We ran ωB97X-D3(BJ) on the reactant complex of the gas-phase ligand exchange Ni(acac)2 + SiH(CH3)3 → NiH(acac) + Si(CH3)3(OC(CH3)(CHC(CH3)(O))) (triplet; acac: acetylacetonate) and found that its Ni–O separation for the bond that undergoes scission in the reaction is 1.96 angstrom, its Mayer bond order of the Ni–O bond broken in the reaction is 0.96, its Si–H separation for the bond that undergoes scission in the reaction is 1.51 angstrom, its Mayer bond order of the Si–H bond broken in the reaction is 0.75, its Ni–H distance (bond formed in the reaction) is 1.89 angstrom and its Ni-H Mayer bond order (bond formed by the reaction) is 0.21.